{"formula": "indium arsenide (InAs)", "case": "arsenic-on-indium antisite", "xc": "hybrid DFT (HSE06)", "remark": "further charges may be stable", "(+1/+2) charge transition level above the VBM [eV]": 0.31, "(+1/+2) charge transition level below the CBM [eV]": 0.12}
{"formula": "PbO2", "sg": "C2/m", "xc": "HSE06+SOC", "S (undoped, 600 K) [uV/K]": -535, "S (undoped, 900 K) [uV/K]": -356}